DFT results

| Formula | System | Functional | Remark | Al–Cl distance in the transition state, breaking bond [Å] | Bader charge on the adsorbate in the transition state (net) [e] | ΔZPE‡ (forward) [eV] |
|---|---|---|---|---|---|---|
| reaction AlCl3* → AlCl2* + Cl* on Al-terminated RuAl(100) precovered with 1.9 dmbd per nm² | 1.61 nm² cell, dmbd: 2,3-dimethylbutadiene | rev-vdW-DF2 | the saddle has no imaginary mode on a rigid slab; the layer rearranges into a higher form than its reference, and a lower one may exist | 4.21 | -0.61 | -0.02 |
| reaction Al(CH3)2Cl* → Al(CH3)2* + Cl* on Al-terminated γ-TiAl(110) precovered with 4.4 N(CH3)2 per nm² | 1.37 nm² cell | rev-vdW-DF2 | the saddle has no imaginary mode on a rigid slab; the layer rearranges into a higher form than its reference, and a lower one may exist | 2.76 | -0.24 | 0.05 |